{"formula": "Cs2Cr3S4", "sg": "Cm", "xc": "r2SCAN+rVV10", "remark": "the magnetic order is undecided", "min(E_non-FM) − E_FM [meV per magnetic atom]": -191}